First-principles data

Crystal  Symmetry  System  Method  Result
In$_2$Al$_8$P$_5$Sb$_2$As$_3$  #8  -  r²SCAN  density 3.735 g cm⁻³; mean nearest-neighbour (NN) spacing 2.436 Å; a-axis length 21.20 Å; lattice constant b 4.059 Å; lattice constant c 11.48 Å; conventional-cell β 105.8 deg
TiRuNb$_2$O$_8$  #21  -  GGA-PBEsol  ω$_{max}$(Γ) of the simulation cell 792.5 1/cm
pyrite-type PdAs$_2$  -  neutral antisite Pd on the As sublattice, 24-atom cell, Pd-rich  DFT-LDA  formation enthalpy 1.03 eV
Ni$_2$InSb  #31  -  DFT-LDA  mean density of states in a window of roughly ±0.2 eV centred on E$_F$ 0.396 states/eV per atom